DFT-PBEsol gives Y$_2$NiP [#38] a bulk modulus of 95 GPa. PET-MAD-S 1.6 (machine-learned potential) gives TiNbAu [#129] a bulk modulus of 136 GPa. PET-OMat-S+D3(BJ) (machine-learned potential) gives rubidium germyl [#11] a bulk modulus of 14 GPa. HSE12s predicts that Ta4W3Ir [Pmmm] has a bulk modulus of 279 GPa. MACE-MPA-0 (machine-learned potential) gives ordered Sn$_4$BiAs$_{1.5}$P$_{0.5}$ [#6] a bulk modulus of 43 GPa. DFT-r2SCAN gives Cs$_2$MgBr$_2$Cl$_2$ [#139] a bulk modulus of 19 GPa. DFT-PBEsol predicts that ordered Sc$_2$Al$_{0.5}$In$_{0.5}$Si$_2$ [#83] has a bulk modulus of 103 GPa. HSEsol gives YZn2Ga2 [I4/mmm] a bulk modulus of 88 GPa.